1. rock-salt ZnO (Fm-3m): rigid-ion Morse (force field) highest Gamma-point phonon wavenumber of the calculated cell 724.3 cm^-1
2. InTl2SbS4 (P-42c, no. 112): PET-OMAD-S (machine-learned potential) highest Gamma-point phonon wavenumber of the calculated cell 339.7 cm^-1, energy difference ΔE with respect to the I-42m ordered configuration -0.767 meV atom⁻¹